When orthorhombic antipolar HfO₂ (space group No. 61, Pbca) containing strontium on 3.12% of its cation sites and charge-balancing oxygen vacancies on 1.56% of its O sites (film constrained in plane to the (001) net of the polar phase, biaxially strained by -2%, own lowest-energy orientation, alloy modeled by one Hf₃₁SrO₆₃ SQS) is calculated with r2SCAN+rVV10 (remark: not checked against measurements), the energy difference from the polar Pca2_1 film, E − E_film(Pca2_1) is -50.5 meV per formula unit. When Si-doped polar orthorhombic Hf₀.₅Zr₀.₅O₂ (Pca2₁) with Si on 6.25% of cation sites (film constrained in plane to the (111) net of the polar phase, biaxially strained by -1%, own lowest-energy orientation, alloy modeled by one Hf₁₅Zr₁₅Si₂O₆₄ SQS) is calculated with HSE06 on r2SCAN+rVV10 geometries (remark: not checked against measurements), the energy difference from the polar Pca2_1 film, E − E_film(Pca2_1) is 0.0 meV per formula unit. When the polar Pca2₁ phase of ZrO₂ with 3.12 cat.% Ca and compensating vacancies on 1.56% of O sites (film constrained in plane to the (111) net of the polar phase, biaxially strained by +2%, own lowest-energy orientation, alloy modeled by one Zr₃₁CaO₆₃ SQS) is calculated with r2SCAN+rVV10 (remark: not checked against measurements), the energy difference from the polar Pca2_1 film, E − E_film(Pca2_1) is 0.0 meV per formula unit. When Sc-doped monoclinic Hf₀.₅Zr₀.₅O₂ (P21/c) with Sc on 6.25% of cation sites and charge-compensating vacancies on 1.56% of O sites (film constrained in plane to the (111) net of the polar phase, biaxially strained by -1%, own lowest-energy orientation, alloy modeled by one Hf₁₅Zr₁₅Sc₂O₆₃ SQS) is calculated with HSE06 on r2SCAN+rVV10 geometries (remark: not checked against measurements; the monoclinic phase is strongly distorted), the energy difference from the polar Pca2_1 film, E − E_film(Pca2_1) is -1.9 meV per formula unit. We ran DFT-r2SCAN on Al-doped monoclinic ZrO₂ (P21/c) with Al on 6.25% of cation sites and charge-compensating vacancies on 1.56% of O sites (film constrained in plane to the (001) net of the polar phase, biaxially strained by +1%, own lowest-energy orientation, alloy modeled by one Zr₃₀Al₂O₆₃ SQS) (remark: not checked against measurements) and found that its energy difference from the polar Pca2_1 film, E − E_film(Pca2_1) is -44.8 meV per formula unit. When Mg-doped monoclinic Hf₀.₅Zr₀.₅O₂ (P21/c) with Mg on 3.12% of cation sites and charge-compensating vacancies on 1.56% of O sites (film constrained in plane to the (111) net of the polar phase, biaxially strained by +3%, own lowest-energy orientation, alloy modeled by one Zr₁₆Hf₁₅MgO₆₃ SQS) is calculated with r2SCAN+rVV10 (remark: not checked against measurements), the energy difference from the polar Pca2_1 film, E − E_film(Pca2_1) is -45.8 meV per formula unit. When tetragonal (P42/nmc) ZrO2 with Y on 6.25% of the cation sites and compensating vacancies on 1.56% of the O sites (clamped to the polar phase's (001) plane at 0% biaxial strain, in its own lowest orientation, one quasi-random Zr30Y2O63 cell) is calculated with r2SCAN+rVV10 (remark: this method missed its lab check), the energy difference from the polar Pca2_1 film, E − E_film(Pca2_1) is 8.1 meV per formula unit. When orthorhombic antipolar ZrO₂ (space group No. 61, Pbca) containing barium on 3.12% of its cation sites and charge-balancing oxygen vacancies on 1.56% of its O sites (film constrained in plane to the (001) net of the polar phase, biaxially strained by +1%, own lowest-energy orientation, alloy modeled by one Zr₃₁BaO₆₃ SQS) is calculated with HSE06 on r2SCAN+rVV10 geometries (remark: not checked against measurements), the energy difference from the polar Pca2_1 film, E − E_film(Pca2_1) is -12.3 meV per formula unit. When Mg-doped monoclinic HfO₂ (P21/c) with Mg on 3.12% of cation sites and charge-compensating vacancies on 1.56% of O sites (film constrained in plane to the (111) net of the polar phase, biaxially strained by -1%, own lowest-energy orientation, alloy modeled by one Hf₃₁MgO₆₃ SQS) is calculated with r2SCAN+rVV10 (remark: not checked against measurements; the monoclinic phase is strongly distorted), the energy difference from the polar Pca2_1 film, E − E_film(Pca2_1) is 30.7 meV per formula unit. When the polar Pca2₁ phase of Hf₀.₅Zr₀.₅O₂ with 6.25 cat.% Ga and compensating vacancies on 1.56% of O sites (film constrained in plane to the (001) net of the polar phase, biaxially strained by +1%, own lowest-energy orientation, alloy modeled by one Hf₁₅Zr₁₅Ga₂O₆₃ SQS) is calculated with DFT-r2SCAN (remark: not checked against measurements), the energy difference from the polar Pca2_1 film, E − E_film(Pca2_1) is -4.9 meV per formula unit. When non-polar orthorhombic HfO₂ (space group Pbcn) doped with 6.25 cat.% Si (film constrained in plane to the (001) net of the polar phase, biaxially strained by -3%, own lowest-energy orientation, alloy modeled by one Hf₃₀Si₂O₆₄ SQS) is calculated with DFT-r2SCAN (remark: not checked against measurements), the energy difference from the polar Pca2_1 film, E − E_film(Pca2_1) is -70.6 meV per formula unit. We ran HSE06 on r2SCAN+rVV10 geometries on monoclinic (P21/c) HfO2 (clamped to the polar phase's (011) plane at +2% biaxial strain, in its own lowest orientation) (remark: not checked against measurements) and found that its energy difference from the polar Pca2_1 film, E − E_film(Pca2_1) is 51.0 meV per formula unit. We ran DFT (LDA) on Pca2₁ Hf₀.₅Zr₀.₅O₂ (film constrained in plane to the (001) net of the polar phase, biaxially strained by -2%, own lowest-energy orientation, alloy modeled by one Hf₁₆Zr₁₆O₆₄ SQS) (remark: not checked against measurements) and found that its energy difference from the polar Pca2_1 film, E − E_film(Pca2_1) is -24.2 meV per formula unit. When Sr-doped monoclinic ZrO₂ (P21/c) with Sr on 3.12% of cation sites and charge-compensating vacancies on 1.56% of O sites (film constrained in plane to the (001) net of the polar phase, biaxially strained by +1%, own lowest-energy orientation, alloy modeled by one Zr₃₁SrO₆₃ SQS) is calculated with DFT-PBEsol (remark: not checked against measurements), the energy difference from the polar Pca2_1 film, E − E_film(Pca2_1) is -39.7 meV per formula unit. When polar orthorhombic (Pca21) Hf0.5Zr0.5O2 with Y on 6.25% of the cation sites and compensating vacancies on 1.56% of the O sites (clamped to the polar phase's (111) plane at -2% biaxial strain, in its own lowest orientation, one quasi-random Hf15Zr15Y2O63 cell) is calculated with DFT (LDA) (remark: not checked against measurements), the energy difference from the polar Pca2_1 film, E − E_film(Pca2_1) is -0.6 meV per formula unit. When antipolar orthorhombic (Pbca) ZrO₂ doped with 6.25 cat.% Ce (film constrained in plane to the (111) net of the polar phase, biaxially strained by +3%, own lowest-energy orientation, alloy modeled by one Zr₃₀Ce₂O₆₄ SQS) is calculated with DFT-r2SCAN (remark: not checked against measurements), the energy difference from the polar Pca2_1 film, E − E_film(Pca2_1) is 10.9 meV per formula unit. When orthorhombic antipolar HfO₂ (space group No. 61, Pbca) containing aluminum on 6.25% of its cation sites and charge-balancing oxygen vacancies on 1.56% of its O sites (film constrained in plane to the (111) net of the polar phase, biaxially strained by -2%, own lowest-energy orientation, alloy modeled by one Hf₃₀Al₂O₆₃ SQS) is calculated with DFT-PBEsol (remark: not checked against measurements; the polar phase is strongly distorted), the energy difference from the polar Pca2_1 film, E − E_film(Pca2_1) is 0.4 meV per formula unit. When Ti-substituted Hf₀.₅Zr₀.₅O₂ (monoclinic, P21/c) with a Ti cation fraction of 6.25% (film constrained in plane to the (001) net of the polar phase, biaxially strained by -2%, own lowest-energy orientation, alloy modeled by one Hf₁₅Zr₁₅Ti₂O₆₄ SQS) is calculated with DFT (LDA) (remark: not checked against measurements), the energy difference from the polar Pca2_1 film, E − E_film(Pca2_1) is -39.2 meV per formula unit. We ran DFT-PBEsol on monoclinic (P21/c) HfO2 with Ce on 6.25% of the cation sites (clamped to the polar phase's (111) plane at -1% biaxial strain, in its own lowest orientation, one quasi-random Hf30Ce2O64 cell) (remark: not checked against measurements; the monoclinic phase is strongly distorted) and found that its energy difference from the polar Pca2_1 film, E − E_film(Pca2_1) is 24.2 meV per formula unit. When orthorhombic antipolar HfO₂ (space group No. 61, Pbca) containing barium on 3.12% of its cation sites and charge-balancing oxygen vacancies on 1.56% of its O sites (film constrained in plane to the (001) net of the polar phase, biaxially strained by +3%, own lowest-energy orientation, alloy modeled by one Hf₃₁BaO₆₃ SQS) is calculated with DFT (LDA) (remark: not checked against measurements), the energy difference from the polar Pca2_1 film, E − E_film(Pca2_1) is -44.0 meV per formula unit. When lanthanum-doped tetragonal Hf₀.₅Zr₀.₅O₂ (space group P42/nmc) with La on 6.25% of its cation sites and compensating vacancies on 1.56% of its O sites (film constrained in plane to the (111) net of the polar phase, biaxially strained by -1%, own lowest-energy orientation, alloy modeled by one Hf₁₅Zr₁₅La₂O₆₃ SQS) is calculated with HSE06 on r2SCAN+rVV10 geometries (remark: the same calculation in r2SCAN+rVV10 missed its lab check; the tetragonal cell is distorted, and is tetragonal only on average), the energy difference from the polar Pca2_1 film, E − E_film(Pca2_1) is 4.3 meV per formula unit. We ran DFT (LDA) on Ca-doped monoclinic HfO₂ (P21/c) with Ca on 3.12% of cation sites and charge-compensating vacancies on 1.56% of O sites (film constrained in plane to the (001) net of the polar phase, biaxially strained by +2%, own lowest-energy orientation, alloy modeled by one Hf₃₁CaO₆₃ SQS) (remark: not checked against measurements) and found that its energy difference from the polar Pca2_1 film, E − E_film(Pca2_1) is -75.5 meV per formula unit. When antipolar orthorhombic Pbca ZrO₂ (in-plane lattice fixed to the polar phase's (001) plane at -1% biaxial strain, most stable orientation of this phase) is calculated with HSE06 on r2SCAN+rVV10 geometries (remark: not checked against measurements), the energy difference from the polar Pca2_1 film, E − E_film(Pca2_1) is -13.2 meV per formula unit. When the polar Pca2₁ phase of Hf₀.₅Zr₀.₅O₂ with 6.25 cat.% Al and compensating vacancies on 1.56% of O sites (film constrained in plane to the (001) net of the polar phase, biaxially strained by -1%, own lowest-energy orientation, alloy modeled by one Hf₁₅Zr₁₅Al₂O₆₃ SQS) is calculated with HSE06 on r2SCAN+rVV10 geometries (remark: not checked against measurements), the energy difference from the polar Pca2_1 film, E − E_film(Pca2_1) is 0.0 meV per formula unit.